Calculated properties

With hybrid DFT (HSE06), we obtain for Al on La's site next to Sr on La's site in hexagonal La2O3 in P-3m1 (charge 0, spin 1/2, about C1 symmetry, nucleus: La with 7 O at 2.33 to 2.70 Å, 2.63 Å from the atom with the most spin) (remark: a lower, rearranged state exists; the isotropic part lacks core polarization) a principal ¹³⁹La hyperfine value (smallest in size) of -17.1 MHz, a principal ¹³⁹La hyperfine value (middle in size) of -17.2 MHz and a principal ¹³⁹La hyperfine value (largest in size) of 63.8 MHz.

With hybrid DFT (HSE06), we obtain for a complex of a La substitutional on Hf and an O-site vacancy in ferroelectric orthorhombic hafnia (charge 0, spin 1/2, on the O site with 3 Hf at a mean 2.10 Å, about C1 symmetry, nucleus: La with 7 O at 2.30 to 2.82 Å, part of the defect, 3.68 Å from the atom with the most spin) (remark: hardly checked against measurements for such a metal; the electron may be partly the host's own; the isotropic part lacks core polarization) a principal ¹³⁹La hyperfine value (smallest in size) of 357 MHz, a principal ¹³⁹La hyperfine value (middle in size) of 360 MHz and a principal ¹³⁹La hyperfine value (largest in size) of 494 MHz.

Calculations on a complex of a Hf substitutional on Al and a La substitutional on Al in α-aluminum oxide (charge +2, spin 1/2, about C1 symmetry, nucleus: La with 11 O at 2.13 to 3.06 Å, part of the defect, 4.13 Å from the atom with the most spin) with hybrid DFT (HSE06) (remark: the isotropic part lacks core polarization) yield a principal ¹³⁹La hyperfine value (smallest in size) of -2.70 MHz, a principal ¹³⁹La hyperfine value (middle in size) of -3.31 MHz and a principal ¹³⁹La hyperfine value (largest in size) of 141 MHz.

Calculations on a complex of a La substitutional on Zr and a Ti substitutional on Zr in monoclinic zirconium dioxide in P2_1/c, no. 14 (charge 0, spin 1/2, about C1 symmetry, nucleus: La with 7 O at 2.24 to 2.50 Å, part of the defect, 4.49 Å from the atom with the most spin) with hybrid DFT (HSE06) (remark: a lower, rearranged state exists; the isotropic part lacks core polarization) yield a principal ¹³⁹La hyperfine value (smallest in size) of 38.7 MHz, a principal ¹³⁹La hyperfine value (middle in size) of 39.1 MHz and a principal ¹³⁹La hyperfine value (largest in size) of 80.6 MHz.

With hybrid DFT (HSE06), we obtain for a complex of a La substitutional on Hf and a La substitutional on Zr in HZO (HfZrO4) in Pc, no. 7 (polar orthorhombic phase, Hf and Zr in alternate (001) planes, charge -1, spin 1/2, about C1 symmetry, nucleus: La with 8 O at 2.22 to 3.00 Å, part of the defect, 6.36 Å from the atom with the most spin) (remark: this charge is never the stable one; the defect's images may have set the spin's place; the isotropic part lacks core polarization) a principal ¹³⁹La hyperfine value (smallest in size) of -0.36 MHz, a principal ¹³⁹La hyperfine value (middle in size) of -0.56 MHz and a principal ¹³⁹La hyperfine value (largest in size) of -0.70 MHz.